r2SCAN+SOC predicts that CdZn4S2Se3 (R3m) has a hole mass (harmonic mean over directions) of 0.308 m_e.

GGA-PBEsol gives ordered Al$_{0.5}$In$_{0.5}$O (I4mm) a shear modulus (Hill average) of 37.59 GPa, a Young's modulus (Hill average) of 101.3 GPa, an energy of mixing from InO and AlO in the I4/mmm structure of -38.52 meV/atom and a Poisson's ratio (Hill average) of 0.347.

BEEF-vdW gives a neutral S monovacancy in Cs$_2$CoS$_2$F (P$\bar{3}$m1) (periodic cell with 24 atoms) (remark: doubtful) a net spin moment of the cell of 2 μB and a largest spin moment on one atom of 0.610 μB.

HSE predicts that an atomically thin sheet of SnGeBi$_4$Te$_8$ (P2/m) (2 layers thick) has an ionization potential of 5.16 eV.

r²SCAN gives a neutral native Nb interstitial in Nb$_2$F$_5$ (Im$\bar{3}$m) (periodic cell with 42 atoms) a largest shift of a host atom of 0.250 Å.

r²SCAN gives the Sc$_6$BiSe$_3$(010) surface (P2$_1$/m) (7.7 Å thick film) a work function of 3.41 eV.

HISS gives Se incorporated on the Bi sublattice in Cu$_2$BiO$_4$ (C2/c) (1 out of 4) a net spin moment of the cell of 5 μB and a largest spin moment on one atom of 0.763 μB.

r2SCAN+D3(BJ)-ATM gives the (110) surface of HfZr2NbN4 (P4/mmm) (6.7 Å film) a surface energy of 1.81 J/m².